interstitial B at the coincidence interface of Si-terminated CoSi2(111) with bcc Ta(110) (one solute atom per 1.22 nm², matched at 5:8 surface cells, rotated by 24.7°, Ta strained by 0.5% and -1.5%) was studied in r2SCAN (remark: not checked against measurements; an idealized interface, with no sites tried inside the Ta; it's nearly two separate defects in one place; on the faces it's nearly two separate defects; the conductor would break within itself first), where its free-surface segregation energy from its most stable form, which pushes one Co off its site into an interstice, in bulk CoSi2 (negative if bound) (solute on the Ta fracture surface) equals -1.10 eV.